KSrAs in P4/nmm / HSE06 / calculated band gap 1.47 eV
CsOsBr6 in R-3m / vdW-DF2 / volume 38.5 Å³ per atom
Cd3ZnS3Te in P3m1, P = 1 GPa / r2SCAN / calculated smallest direct gap 0.191 eV
Ba2AgCuTe2F2 in P-4m2 / HLE16 / hole mass (harmonic mean over directions) 0.848 m_e
BaCa3S4 in Cmmm / MACE-MPA-0 (machine-learned potential) / bulk modulus 51 GPa
SiBr3 in R-3, on the lattice of SiI3 / r2SCAN+D3(BJ) (remark: doubtful: two programs disagree under rev-vdW-DF2) / mean electron effective mass 1.30 electron masses
Ir4CuNi3 in Fmm2 / BEEF-vdW / density of states within about 0.2 eV of the Fermi level 1.377 states/eV per atom
Zn7BeSe7Te in P3m1 / PET-OMAD-S (machine-learned potential) / elastic constant C44 24.76 GPa / Poisson's ratio (Hill average) 0.301 / longitudinal speed of sound in a polycrystal 4.343 km/s / transverse speed of sound in a polycrystal 2.315 km/s / elastic Debye temperature 273.2 K
Zn4NiAgGa2 in P4/mmm / HISS / density of states within about 0.2 eV of the Fermi level 0.237 states/eV per atom
PbCuF4 in C2/m / r2SCAN / lattice constant a 6.019 Å / lattice constant b 5.751 Å / lattice constant c 5.413 Å / density 6.315 g/cm³ / mean distance to the nearest neighbour 1.997 Å / β of the conventional cell 103.3 °
Y4AlBi5 in I4/m, lattice fixed to that of Y4AlSb5 / HSE06 / calculated band gap 0.00 eV
C10H6Ga2F4N4 in C2/m, -1.5% uniaxial strain parallel to [001] / HSE06+D3(BJ) (remark: doubtful) / hole mass (harmonic mean over directions) 2.105 m_e
SiH8 in I-4m2, at 0.5 GPa / G0W0+BSE / binding energy of the lowest direct exciton 2.400 eV / energy of the lowest bright exciton 8.801 eV / refractive index at 589 nm with excitons 1.522
Ta2Re4W in C2/m / PBEsol / density of states within about 0.2 eV of the Fermi level 0.686 states/eV per atom / shear modulus (Hill average) 151.2 GPa / Young's modulus (Hill average) 392.5 GPa / Poisson's ratio (Hill average) 0.298 / longitudinal speed of sound in a polycrystal 5.161 km/s / transverse speed of sound in a polycrystal 2.769 km/s
ZrCo7 in Fm-3m / OFR2 / net magnetic moment 1.21 μB per atom
Ba2RuFeS6 in Fm-3m / r2SCAN (remark: doubtful) / volume 22.0 Å³ per atom
Ni3Ag in Pmm2 / PBEsol / lowest optical phonon at the zone centre (negative if imaginary) 105.7 cm⁻¹
RuGe3O8 in Immm, on the lattice of RuIr3O8 / r2SCAN / net magnetic moment 0.17 μB per atom
C2N2Te3 in Pnma / rVV10 / mean electron effective mass 0.64 electron masses
GaBiV2O8 in P-1 / r2SCAN (remark: doubtful) / hole mass (harmonic mean over directions) 1.663 m_e
Zn3Hg2S4Te in Imm2, biaxially strained by +1.6% in the (001) plane, cell otherwise fixed / HSE06 / calculated band gap 0.62 eV
Sr2DyBiO6 in Fm-3m, P = 4 GPa / PBEsol / volume 14.9 Å³ per atom
Mo3Ir4Co in Cmm2 / MACE-MPA-0 (machine-learned potential) / volume 14.5 Å³ per atom
Hf3CdC2 in P63/mmc / PBEsol / density of states within about 0.4 eV of the Fermi level 0.393 states/eV per atom
Ga3AlP4 in Cm / r2SCAN / hole mass (harmonic mean over directions) 0.320 m_e
FeMn2S4 in C2/m / PBEsol / volume 12.7 Å³ per atom
WSSe in P-6m2 / rev-vdW-DF2 / mean electron effective mass 0.45 electron masses
LaLiCu2Ni2 in P-3m1 / r2SCAN / formation energy -0.06 eV per atom
Ca2AlGaN2 in Ima2 / PET-MAD-S 1.6 (machine-learned potential) / formation energy -0.92 eV per atom
Mn3WO6 in R-3, -1.5% uniaxial strain parallel to [11-20] / r2SCAN (remark: not the ground state) / net magnetic moment 1.50 μB per atom
Ir7Ge2Si2 in P3m1 / r2SCAN / density 15.37 g/cm³ / mean distance to the nearest neighbour 2.447 Å / lattice constant a 4.070 Å / lattice constant c 11.65 Å / mean distance from the Ir site to its first shell of neighbours 2.774 Å
Si2CGe in Pmc21, -0.5% biaxial strain parallel to (100) / PBEsol / calculated band gap 0.00 eV